First-principles data

Task: estimate the r2SCAN+rVV10 result for SnBiTe$_3$ (tin bismuth telluride) (space group P2$_1$/m).
Answer: lattice constant a 7.525 Å, cell parameter along the b axis 4.330 Å, lattice parameter c 10.62 Å, ρ$_{calc}$ 7.074 g/cm^3, mean nearest-neighbor separation 3.019 Å and conventional-cell β 105.3 deg

Task: estimate the SevenNet-0 (machine-learned potential) result for intermetallic Pt$_4$NiCu$_3$ (space group P4/mmm).
Answer: cell volume per atom 13.9 Å³ per atom

Task: estimate the MGGAC result for Sc3InSe3S3 (space group R3) (1 + 1 superlattice).
Answer: reciprocal of the direction-averaged inverse hole effective mass 0.634 m_e

Task: estimate the mBEEF result for NbRuIrCu (space group Pmmm).
Answer: near-Fermi-level density of states (DOS, window half-width ≈ 0.4 eV) 0.737 states/eV per atom

Task: estimate the DFT (r2SCAN) result for intermetallic LaScAl$_4$ (space group F$\bar{4}$3m) (superlattice with 1/1 periodicity).
Answer: bulk elastic modulus 78 GPa

Q: What does DFT (r2SCAN) give for Cs3CuAgI (space group Pmma) (2 + 2 superlattice)?
A: The mean Ag NN distance is 3.729 Å.

Q: What does Stillinger-Weber (force field) give for Cd$_4$SeTe$_3$ (space group R3m)?
A: The cell volume per atom is 32.3 Å³ per atom.

Task: estimate the DFT (r2SCAN) result for intermetallic Ca$_4$Zn$_2$Al (space group R$\bar{3}$m).
Answer: near-Fermi-level density of states (DOS, window half-width ≈ 0.4 eV) 0.629 states/eV per atom

Q: What does PET-MAD-S 1.6 (machine-learned potential) give for Au$_4$In$_4$BiSb (gold indium bismuth antimonide) (space group P$\bar{3}$m1) (superlattice with 1/1 periodicity)?
A: The single-crystal elastic constant C44 is 12.86 GPa, the Poisson's ratio (Voigt–Reuss–Hill average) is 0.426, the isotropic aggregate V$_P$ is 2.734 km/s, the aggregate shear-wave velocity V$_S$ is 0.980 km/s and the θ$_D$^el is 114.4 K.

Q: What does MS2 give for ZrHf2Se (space group Cmcm) (remark: doubtful: it includes the strain energy of another functional's geometry)?
A: The formation enthalpy is -0.68 eV atom⁻¹.

Task: estimate the MACE-MPA-0 (machine-learned potential) result for HgBeSiGeAs$_4$ (space group P2) (superlattice with 2/2 periodicity).
Answer: bulk elastic modulus 66 GPa

Task: estimate the SevenNet-l3i5 (machine-learned potential) result for NbVC$_2$ (niobium vanadium carbide) (space group P4/mmm) (superlattice with 1/1 periodicity).
Answer: cell volume per atom 10.4 Å³ per atom